DFT results

Crystal  Case  Method  Remark  Result
vanadium on W's site in free-standing monolayer 2H-WS2  -  r²SCAN+rVV10  depends on the cell's size; the carrier is lower when delocalised; such values missed their lab check  (0/+1) donor level above the valence band -0.31 eV; (0/+1) donor level below the conduction band 2.28 eV; defect level ε(+1/0) with respect to the vacuum level -6.26 eV
sinoite (Si2ON2)  Sn_Si center  r²SCAN with HSE06 band edges  the host's gap may be too narrow  (-2/0) transition level above the valence band 4.74 eV; (-2/0) transition level below the conduction band 1.87 eV